crystal & symmetry & method & result \\
\hline
Ga$_2$PdSrGe & Cmcm & DFT-r2SCAN & electrons per atom (filled shells, Ge 4s) 1.4; band centre from the Fermi level (filled shells, Ge 4s) -8.54 eV; electrons per atom (filled shells, Ge 4p) 3.1; band centre from the Fermi level (filled shells, Ge 4p) -3.14 eV \\
ZnCo$_2$CaGe$_2$ & P$\bar{3}$m1 & DFT-r2SCAN & electrons per atom (filled shells, Co 3d) 8.1; band centre from the Fermi level (filled shells, Co 3d) -1.80 eV; electrons per atom (filled shells, Zn 3d) 9.9; band centre from the Fermi level (filled shells, Zn 3d) -7.69 eV; electrons per atom (filled shells, Ge 4s) 1.6; band centre from the Fermi level (filled shells, Ge 4s) -9.07 eV \\
RhMg$_2$Ge$_2$ & C2/m & DFT-r2SCAN & electrons per atom (filled shells, Rh 4d) 8.6; band centre from the Fermi level (filled shells, Rh 4d) -2.88 eV; electrons per atom (filled shells, Ge 4s) 1.6; band centre from the Fermi level (filled shells, Ge 4s) -8.96 eV; electrons per atom (filled shells, Ge 4p) 3.4; band centre from the Fermi level (filled shells, Ge 4p) -3.39 eV \\
ZnAuNbTa & Cmm2 & DFT-r2SCAN & electrons per atom (filled shells, Zn 3d) 9.9; band centre from the Fermi level (filled shells, Zn 3d) -7.55 eV \\
Am$_2$OI$_3$ & C2/m & r2SCAN+rVV10 & electrons per atom (filled shells, Am 6d) 1.3; band centre from the Fermi level (filled shells, Am 6d) -3.64 eV; electrons per atom (filled shells, Am 5f) 6.6; band centre from the Fermi level (filled shells, Am 5f) -0.66 eV; electrons per atom (filled shells, O 2p) 4.7; band centre from the Fermi level (filled shells, O 2p) -4.35 eV \\
CeTlTeS & R3m & r2SCAN+rVV10 & electrons per atom (filled shells, Te 5s) 1.7; band centre from the valence band top (filled shells, Te 5s) -10.83 eV; electrons per atom (filled shells, Te 5p) 4.4; band centre from the valence band top (filled shells, Te 5p) -2.26 eV; electrons per atom (filled shells, S 3p) 4.6; band centre from the valence band top (filled shells, S 3p) -3.07 eV \\
Ru$_3$Sc$_4$Ge & R$\bar{3}$m & DFT-r2SCAN & electrons per atom (filled shells, Sc 3d) 1.8; band centre from the Fermi level (filled shells, Sc 3d) -2.09 eV; electrons per atom (filled shells, Ru 4d) 7.5; band centre from the Fermi level (filled shells, Ru 4d) -2.03 eV; electrons per atom (filled shells, Ge 4s) 1.4; band centre from the Fermi level (filled shells, Ge 4s) -9.08 eV \\
AgBa$_3$SbO$_6$ & R$\bar{3}$c & DFT-r2SCAN & electrons per atom (filled shells, Ag 4d) 9.9; band centre from the valence band top (filled shells, Ag 4d) -2.15 eV; electrons per atom (filled shells, Ba 5p) 5.9; band centre from the valence band top (filled shells, Ba 5p) -11.20 eV; electrons per atom (filled shells, Sb 5s) 0.7; band centre from the valence band top (filled shells, Sb 5s) -7.49 eV \\